Calculated properties

According to CCSD(T)//ωB97X-D3(BJ), the gas-phase dissociative ionization e⁻ + AsF2Cl → AsFCl + F⁺ + 2 e⁻ (remark: not checked against measurements) has a thermochemical threshold energy at 0 K of 22.12 eV.
According to CCSD(T)//ωB97X-D3(BJ), the formation of the TaHF<sub>2</sub>⁺/H⁻ ion pair in electron collisions with free TaH<sub>2</sub>F<sub>2</sub> molecules (remark: not checked against measurements) has a thermochemical threshold energy at 0 K of 10.48 eV.
According to ωB97M-V//ωB97X-D3(BJ), the process CHF<sub>2</sub>CF<sub>2</sub>CHF<sub>2</sub>(g) + e⁻ → CHF<sub>2</sub>CF<sub>2</sub>CHF(g) + F⁺(g) + 2e⁻ (parent molecule: 1,1,2,2,3,3-hexafluoropropane) has a thermochemical threshold energy at 0 K of 22.44 eV.
At the PBE0-D3(BJ)//ωB97X-D3(BJ) level, the gas-phase ion-pair formation e⁻ + InMe(OSiMe3) → In(OSiMe3)⁺ + CH3⁻ + e⁻ (remark: not checked against measurements) shows a thermochemical threshold energy at 0 K of 8.98 eV.
According to PBE0-D3(BJ)//ωB97X-D3(BJ), the gas-phase ion-pair formation e⁻ + nBu → 1-C4H8⁺ + H⁻ + e⁻ (parent molecule: butyl radical) (remark: not checked against measurements) has a thermochemical threshold energy at 0 K of 10.12 eV.
According to B2GP-PLYP-D3(BJ)//ωB97X-D3(BJ), the gas-phase reaction e + RuOCl4 → RuCl4 + O⁺ + 2e (remark: not checked against measurements; a ground state's spin is unsure) has a thermochemical threshold energy at 0 K of 17.49 eV.
At the ωB97M-V//ωB97X-D3(BJ) level, the dissociative (e,2e) ionization of gas-phase Zn(NCO)<sub>2</sub> to NCO⁺ and neutral Zn(NCO) (remark: not checked against measurements) shows a thermochemical threshold energy at 0 K of 16.06 eV.
According to ωB97M-V//ωB97X-D3(BJ), the gas-phase ion-pair formation e⁻ + Ru(Me-amd)2(CO)2 → Ru(Me-amd)(CO)2⁺ + Me-amd⁻ + e⁻ (Me-amd: N,N'-dimethylacetamidinato) (remark: not checked against measurements; a ground state's spin is unsure) has a thermochemical threshold energy at 0 K of 8.42 eV.
According to B2GP-PLYP-D3(BJ)//ωB97X-D3(BJ), the gas-phase dissociative electron attachment e⁻ + tBuCl → CH3CCl(CH2)CH3⁻ (as loosely held pieces) + H (parent molecule: tert-butyl chloride) (remark: not checked against measurements) has a thermochemical threshold energy at 0 K of 1.17 eV.
According to CCSD(T)//ωB97X-D3(BJ), the gas-phase dissociative electron attachment e⁻ + RuO3 → RuO2⁻ + O (remark: not checked against measurements; a large triples correction) has a thermochemical threshold energy at 0 K of 2.31 eV.
At the B2GP-PLYP-D3(BJ)//ωB97X-D3(BJ) level, the gas-phase EI fragmentation pathway W(CO)<sub>4</sub>(OH<sub>2</sub>) + e⁻ → [W(CO)<sub>4</sub>]⁺ + H<sub>2</sub>O + 2e⁻ (remark: not checked against measurements) shows a thermochemical threshold energy at 0 K of 9.52 eV.
According to PBE0-D3(BJ)//ωB97X-D3(BJ), the gas-phase dissociative electron attachment e⁻ + Cu(OMe)2 → Cu(OMe)⁻ + OCH3 (remark: not checked against measurements; the double hybrid and the other functionals disagree) has a thermochemical threshold energy at 0 K of 1.50 eV.
According to CCSD(T)//ωB97X-D3(BJ), the gas-phase DEA reaction IrFCl2 + e⁻ → IrCl2 + F⁻ (remark: not checked against measurements) has a thermochemical threshold energy at 0 K of -0.19 eV.
According to PBE0-D3(BJ)//ωB97X-D3(BJ), the dissociative attachment of a free electron to SiH<sub>2</sub>ClI (gas phase, products SiH<sub>2</sub>I⁻ and Cl) (remark: not checked against measurements) has a thermochemical threshold energy at 0 K of 2.41 eV.
According to B2GP-PLYP-D3(BJ)//ωB97X-D3(BJ), the gas-phase dissociative ionization e⁻ + ZnMe2(NH3) → ZnMe2⁺ + NH3 + 2 e⁻ (remark: not checked against measurements) has a thermochemical threshold energy at 0 K of 9.16 eV.
At the CCSD(T)//ωB97X-D3(BJ) level, the gas-phase ion-pair formation e⁻ + Hdmae → CH2NMe2⁺ + CH2OH⁻ + e⁻ (parent molecule: 2-dimethylaminoethanol) (remark: not checked against measurements) shows a thermochemical threshold energy at 0 K of 9.07 eV.